Computed values

We ran r2SCAN on BaLi4Sb2 (R-3m, #166) and found that its median optical transition energy E_med is 3.711 eV.
When B3 magnesium selenide is calculated with HSE06+BSE, the median optical transition energy E_med is 5.288 eV.